DFT results

According to r2SCAN, FeScF6 (space group R-3) has a highest spin moment of any atom of 4.201 μB.